BEEF-vdW on rescaled rev-vdW-DF2 geometries predicts that an interstitial O atom beneath the Pd(111) surface (least tightly bound of 9 adsorbed O per cell (15.1 per nm²), incorporated at its most favorable site up to 2.15 Å into the slab, with the others kept on the surface) (remark: the same calculation in rev-vdW-DF2 missed its lab check on pure metals; a host atom moved far off its site; metastable, as a structure with a displaced host atom lies over 1 eV lower; reference state: metastable, as a structure with a displaced host atom lies over 1 eV lower) has an energy difference ΔE with respect to O at the surface adsorption site of -1.03 eV. r2SCAN+rVV10 on rescaled rev-vdW-DF2 geometries predicts that subsurface interstitial O under the W(110) surface (the most weakly bound atom of an adsorbed layer of 5.3 O atoms/nm² (3 per cell), with the others left on the surface, most stable site up to 2.15 Å deep) (remark: the same calculation in rev-vdW-DF2 missed its lab check on pure metals; metastable, as a structure with another adatom moved lies lower) has an energy difference ΔE with respect to O at the surface adsorption site of 4.37 eV.